Calculated properties

[r2SCAN] MgTiPt2 (space group Fm-3m), element: Mg: average screening contribution to the Mg 2p3/2 shift = 0.49 eV